First-principles data

Crystal; Space group; Functional; Density [g cm⁻³]; Cohesive energy Ec [eV per atom]
LaLuN2; R-3m, rhombohedral; r²SCAN; 8.97; 6.16